Calculated properties

OFR2 gives cobalt iridium germanide (CoIr<sub>3</sub>Ge<sub>2</sub>) in No. 156 (remark: doubtful: it includes the strain energy of another functional's geometry) a formation energy of -0.07 eV/atom.
r2SCAN predicts that the Gd-Pd-Al compound GdPdAl in No. 62 has a formation energy of -0.87 eV/atom.
r2SCAN predicts that titanium niobium silicide (TiNb<sub>5</sub>Si<sub>3</sub>) in No. 146 has a formation energy of -0.11 eV/atom.
WC predicts that the Mn-Au-Zn compound MnAu<sub>4</sub>Zn<sub>3</sub> in No. 139 (remark: doubtful: it includes the strain energy of another functional's geometry) has a formation energy of -0.18 eV/atom.
PBEsol predicts that the V-Nb-Co compound V<sub>2</sub>NbCo<sub>3</sub> in No. 123 has a formation energy of -0.13 eV/atom.
r2SCAN predicts that InGa5Sb3As3 in Pmm2 has a formation energy of -0.29 eV/atom.
PBEsol predicts that CsInSe2 in C2/c has a formation energy of -0.89 eV/atom.
r²SCAN+D3(BJ) predicts that TaSn<sub>2</sub>TiSe<sub>3</sub>S<sub>5</sub> in No. 6 has a formation energy of -0.86 eV/atom.